DFT results

Q: What does r²SCAN give for Ge substituting for In in blue gold (AuIn2) (1/16 substitution)?
A: The lattice parameter a is 6.556 Å, the average distance from the dopant site to its 4 nearest neighbors is 2.789 Å and the volume change per atom is -0.817 %.

Task: estimate the r²SCAN result for LaNiO3 [Imma, #74].
Answer: lattice parameter a 5.390 Å, b lattice parameter 7.625 Å and c lattice constant 5.482 Å

Task: estimate the r²SCAN result for ordered Mg0.125Zn0.875S0.875Te0.125 [P1, #1].
Answer: lattice parameter a 3.903 Å, b lattice parameter 7.487 Å and c lattice constant 12.10 Å

Q: What does r²SCAN give for Sc2Bi [P4/nmm, #129]?
A: The lattice parameter a is 4.300 Å, the c lattice constant is 7.964 Å, the density is 6.741 g cm⁻³, the mean NN distance is 3.019 Å and the average distance between Bi and its 9 nearest neighbours is 3.087 Å.

Q: What does PBEsol give for Ir substituting for Mn in MnCo2Ge [Fm-3m, #225] (x_Ir = 12.5%)?
A: The lattice parameter a is 5.676 Å, the average distance from the dopant site to its 8 nearest neighbors is 2.492 Å and the volume change per atom is 1.214 %.

Q: What does r2SCAN+D3(BJ) give for CaP2O4H4 [C2/c, #15]?
A: The lattice parameter a is 14.87 Å, the b lattice parameter is 5.667 Å and the c lattice constant is 6.513 Å.

Task: estimate the r²SCAN result for vanadium substituting for Mo (next to 4 Mo and 4 Nb) in Nb7Mo5 [Cmmm, #65] (1/10 substitution).
Answer: lattice parameter a 6.474 Å, b lattice parameter 19.39 Å, c lattice constant 3.215 Å, average distance from the dopant site to its 8 nearest neighbors 2.756 Å and volume change per atom -0.539 %

Q: What does r²SCAN give for Ta substituting for Hf in Hf2V3Fe [R-3m] (1 in 8)?
A: The lattice parameter a is 5.138 Å, the c lattice constant is 12.01 Å, the average distance from the dopant site to its 16 nearest neighbors is 2.984 Å and the volume change per atom is -0.858 %.

Q: What does r²SCAN give for Fe substituting for Mo in ordered W0.75Mo0.25Si2 [P4/mmm, #123] (1/4 substitution)?
A: The lattice parameter a is 3.206 Å, the c lattice constant is 15.57 Å, the average distance from the dopant site to its 10 nearest neighbors is 2.574 Å and the volume change per atom is -0.522 %.

Task: estimate the PBEsol result for C substituting for H (9-fold site) in plutonium trihydride [P63/mmc, #194] (x_C = 16.7%) (remark: not the ground state).
Answer: lattice parameter a 3.545 Å, c lattice constant 6.038 Å, average distance from the dopant site to its 9 nearest neighbors 2.272 Å and volume change per atom -14.05 %

Task: estimate the r²SCAN result for CaLaNi4Ge2 [P-6m2, #187].
Answer: lattice parameter a 4.085 Å, c lattice constant 9.813 Å, density 6.546 g cm⁻³, mean NN distance 2.507 Å and smallest interatomic separation 2.386 Å

Q: What does r²SCAN give for Bi substituting for Ti in 211 MAX phase Ti2AlC (1/16 substitution)?
A: The lattice parameter a is 3.069 Å, the c lattice constant is 13.98 Å, the average distance from the dopant site to its 3 nearest neighbors is 2.597 Å and the volume change per atom is 2.843 %.

Q: What does r²SCAN give for Sc2TiPt9 [P4/mmm, #123]?
A: The lattice parameter a is 3.960 Å and the c lattice constant is 11.86 Å.

Q: What does HSE06 give for S substituting for Br in LiBrF4 [I-4, #82] (x_S = 12.5%)?
A: The lattice parameter a is 6.544 Å, the c lattice constant is 4.590 Å, the average distance from the dopant site to its 4 nearest neighbors is 1.757 Å and the volume change per atom is -0.888 %.

Task: estimate the r²SCAN result for W substituting for Sc in 2H-ScCuO2 [P63/mmc, #194] (1/8 substitution).
Answer: lattice parameter a 3.220 Å, c lattice constant 11.43 Å, average distance from the dopant site to its 6 nearest neighbors 2.133 Å and volume change per atom -0.019 %

Q: What does r²SCAN give for Ge substituting for Si (next to 5 Si, 4 V and 1 W) in TaV2W2Si10 [I4/mmm] (10% Ge)?
A: The lattice parameter a is 3.198 Å, the c lattice constant is 39.51 Å, the average distance from the dopant site to its 10 nearest neighbors is 2.632 Å and the volume change per atom is 1.306 %.

Task: estimate the r²SCAN result for Sr3Pd8Au [C2/m].
Answer: lattice parameter a 9.512 Å, b lattice parameter 5.492 Å and c lattice constant 9.555 Å

Q: What does r²SCAN give for Si substituting for Sn in rock salt tin(II) telluride [Fm-3m, #225] (1/16 substitution) (remark: doubtful: the cells may differ in a second way, such as a distortion that only some of them made, so their differences needn't come from the stated change)?
A: The lattice parameter a is 6.389 Å, the average distance from the dopant site to its 6 nearest neighbors is 3.119 Å and the volume change per atom is 0.793 %.

Task: estimate the PBEsol result for Cu2ZnHfS4 [P-42m, #111].
Answer: lattice parameter a 5.406 Å, c lattice constant 5.262 Å, density 5.391 g cm⁻³, mean NN distance 2.301 Å and average distance between Cu and its 4 nearest neighbours 2.281 Å

Task: estimate the r²SCAN result for Fe16CoPt11Ni4 [Cm].
Answer: lattice parameter a 15.08 Å, b lattice parameter 7.602 Å and c lattice constant 8.243 Å

Task: estimate the r²SCAN result for Hf4Pd [I4/mmm, #139].
Answer: lattice parameter a 3.201 Å and c lattice constant 20.05 Å

Task: estimate the HSE06 result for Li2MnTeO6 [C2, #5].
Answer: lattice parameter a 5.138 Å, b lattice parameter 8.537 Å, c lattice constant 5.280 Å, density 4.545 g cm⁻³, mean NN distance 1.920 Å and conventional-cell β 112.7 °

Q: What does r2SCAN+D3(BJ) give for Zn substituting for Al in Mg2Al2Se5 [P-3m1, #164] (1/8 substitution)?
A: The lattice parameter a is 3.848 Å, the c lattice constant is 16.04 Å, the average distance from the dopant site to its 4 nearest neighbors is 2.446 Å and the volume change per atom is -0.299 %.

Task: estimate the r²SCAN result for Cd substituting for Pd in ScPd2Cu [P4/mmm, #123] (1/16 substitution).
Answer: lattice parameter a 4.015 Å, c lattice constant 3.774 Å, average distance from the dopant site to its 12 nearest neighbors 2.828 Å and volume change per atom 1.802 %